First-principles data

At the HSE06 with spin–orbit coupling level, AgGe2As3 [Cc] shows a undoped Seebeck coefficient (third, 300 K) of 13 μV/K, a undoped Seebeck coefficient (third, 600 K) of -4 μV/K and a undoped Seebeck coefficient (third, 900 K) of -24 μV/K.

At the HSE06 with spin–orbit coupling level, In2GaAlTe4 [C2] shows a undoped Seebeck coefficient (600 K) of -295 μV/K and a undoped Seebeck coefficient (900 K) of -210 μV/K.

At the r2SCAN with spin–orbit coupling level, BiCuW2O8 [P-1] (remark: The undoped crystal's own electrons and holes change the coefficient by 10 μV/K or more up to 10¹⁸ per cm³ at 600 K and up to 10¹⁹ at 900 K, and the second set's often at heavier doping and lower temperature too. Those values, of which some even have their sign reversed, hang on the gap, and on giving electrons and holes the same relaxation time. r2SCAN usually makes a gap too narrow. HSE06 gives these bands a gap of 1.81 eV; The holes are so heavy that they may hop rather than move in bands, which the calculation assumes) shows a undoped Seebeck coefficient (best conducting, 600 K) of -784 μV/K, a undoped Seebeck coefficient (best conducting, 900 K) of -548 μV/K, a undoped Seebeck coefficient (second, 600 K) of -287 μV/K, a undoped Seebeck coefficient (second, 900 K) of -204 μV/K, a undoped Seebeck coefficient (third, 600 K) of -118 μV/K and a undoped Seebeck coefficient (third, 900 K) of -153 μV/K.

At the r2SCAN with spin–orbit coupling level, Ag2HgSiTeS3 [Cm] (remark: The undoped crystal's own electrons and holes change the coefficient by 10 μV/K or more up to 10¹⁸ per cm³ at 600 K and up to 10¹⁹ at 900 K, and the second set's often at heavier doping and lower temperature too. Those values, of which some even have their sign reversed, hang on the gap, and on giving electrons and holes the same relaxation time. r2SCAN usually makes a gap too narrow. HSE06 gives these bands a gap of 1.09 eV) shows a undoped Seebeck coefficient (best conducting, 300 K) of -230 μV/K, a undoped Seebeck coefficient (best conducting, 600 K) of -90 μV/K, a undoped Seebeck coefficient (best conducting, 900 K) of -63 μV/K, a undoped Seebeck coefficient (second, 300 K) of -821 μV/K, a undoped Seebeck coefficient (second, 600 K) of -440 μV/K and a undoped Seebeck coefficient (second, 900 K) of -330 μV/K.